First-principles data

According to PET-OMat-S (machine-learned potential), Pb8SSe4Te3 in P3m1 has a lowest optical phonon at the zone centre (negative if imaginary) of 13.84 cm⁻¹.